Pd8Sb (space group I4/mmm) | DFT-r2SCAN | magnetic moment per atom 0.0 μB/atom
rhombohedral Mg2Hf5Sn3B6 (space group R3m, No. 160) | DFT-r2SCAN | magnetic moment per atom 0.0 μB/atom
cubic MgPt (space group Fm-3m, No. 225) | r2SCAN+rVV10 | magnetic moment per atom 0.0 μB/atom
perovskite-type LuRh3B | DFT-PBE | magnetic moment per atom 0.0 μB/atom
hexagonal magnesium (space group P63/mmc, No. 194) | DFT-r2SCAN | magnetic moment per atom 0.0 μB/atom
hexagonal CsAs4O6F (space group P6/mmm, No. 191) | optB86b-vdW | magnetic moment per atom 0.0 μB/atom
rhombohedral LiLa2RuAs (space group R3m, No. 160) | DFT-r2SCAN | magnetic moment per atom 0.0 μB/atom
PdBe3Al2 (space group R-3m) | DFT-r2SCAN | magnetic moment per atom 0.0 μB/atom
ThCoSi3 (space group I4mm) | DFT-r2SCAN | magnetic moment per atom 0.0 μB/atom
rock-salt LaAs (space group Fm-3m) | DFT-PBE | magnetic moment per atom 0.0 μB/atom
ScOs2SiC (space group Cmcm) | DFT-r2SCAN | magnetic moment per atom 0.0 μB/atom
Ti3Ru4PtGe2 (space group R-3m) | DFT-r2SCAN (remark: the magnetic order is undecided) | magnetic moment per atom 0.2 μB/atom
tetragonal La3Rh4Ge4 (space group I4/mmm, No. 139) | DFT-r2SCAN | magnetic moment per atom 0.1 μB/atom
Rb3W2Mo4As6 (space group I4/mmm) | DFT-r2SCAN | magnetic moment per atom 0.0 μB/atom
tetragonal Ni4SnBi (space group I4/mmm, No. 139) | DFT-r2SCAN | magnetic moment per atom 0.0 μB/atom
tetragonal LaY (space group P4/nmm, No. 129) | DFT-PBE | magnetic moment per atom 0.0 μB/atom
monoclinic Li7AlTa2O10 (space group C2, No. 5) | DFT-r2SCAN | magnetic moment per atom 0.0 μB/atom
trigonal Ba5Nb4O15 (space group P-3m1, No. 164) | DFT-r2SCAN | magnetic moment per atom 0.0 μB/atom
Ca5Pt2Bi (space group I4/mcm) | DFT-PBE | magnetic moment per atom 0.0 μB/atom
cubic Sr2CoVO6 (space group Fm-3m, No. 225) | r2SCAN+U | magnetic moment per atom 0.0 μB/atom
NaErCdF6 (space group P3) | DFT-r2SCAN (remark: 4f moments left out) | magnetic moment per atom 0.0 μB/atom
Cs3NbO4 (space group P21/m) | DFT-r2SCAN | magnetic moment per atom 0.0 μB/atom
monoclinic CoAl3O6 (space group P2, No. 3) | DFT-r2SCAN | magnetic moment per atom 0.0 μB/atom
cubic Tl3VSe4 (space group I-43m, No. 217) | r2SCAN+rVV10 | magnetic moment per atom 0.0 μB/atom
tetragonal YMgH5 (space group P4/mmm, No. 123) | DFT-r2SCAN | magnetic moment per atom 0.0 μB/atom
trigonal La3ThPO5 (space group P3m1, No. 156) | DFT-r2SCAN | magnetic moment per atom 0.0 μB/atom
hexagonal BaAs4O7 (space group P6/mmm, No. 191) | optB86b-vdW | magnetic moment per atom 0.0 μB/atom
rhombohedral Dy6Ni16Si7 (space group R3m, No. 160) | DFT-r2SCAN (remark: 4f moments left out) | magnetic moment per atom 0.0 μB/atom
rhombohedral Tl8Sm7InSe16 (space group R-3m, No. 166) | r2SCAN+rVV10 (remark: 4f moments left out) | magnetic moment per atom 0.0 μB/atom
orthorhombic Co2Ni3IrP3 (space group Amm2, No. 38) | DFT (LDA) | magnetic moment per atom 0.0 μB/atom
rhombohedral CaHgO2 (space group R-3m, No. 166) | r2SCAN+rVV10 | magnetic moment per atom 0.0 μB/atom
tetragonal ThPt2B2C (space group I4/mmm, No. 139) | DFT-r2SCAN | magnetic moment per atom 0.0 μB/atom